DFT results

We ran LDA on rhombohedral Zn2Cd2SeTe3 (R3m, no. 160) (2/2 superlattice) (remark: doubtful: it includes the strain energy of another functional's geometry) and found that its formation energy is -0.28 eV per atom. We ran HSE06+D3 on a 2D slab of silicon disulfide (SiS2) (2L, θ = 0°, S aligned over a deeper S atom) and found that its calculated band gap is 2.28 eV.